compound; symmetry; system; theory; remark; result
ordered Sc0.375In0.25Al0.375N; P2/m, No. 10; neutral N self-interstitial (N_i), 32-atom cell; vdW-DF2; -; "calculated widest gap near the Fermi level 0.879 eV; calculated gap between filled and empty levels 0.000 eV"
MgHOF; Pnma; N substituting for O, 1 in 8; HSE06+SOC; -; "calculated widest gap near the Fermi level 2.895 eV; calculated gap between filled and empty levels 2.895 eV; net spin moment of the cell 1 μB; largest spin moment on one atom 0.588 μB; largest orbital moment on one atom, in size 0.004 μB"
manganese gallate; I-4, No. 82; -; DFT-PBEsol; -; "calculated widest gap near the Fermi level 0.271 eV; calculated gap between filled and empty levels 0.271 eV"
LiAgAl2Se4; I-4, No. 82; neutral vacancy on the Al sublattice (VAl) (site 2 of 2), 32-atom cell; DFT-HSE06; doubtful: the run may have ended in a false, metastable or unconverged electronic or spin state; "calculated widest gap near the Fermi level 2.608 eV; calculated gap between filled and empty levels 0.000 eV; net spin moment of the cell 1 μB; largest spin moment on one atom 0.114 μB"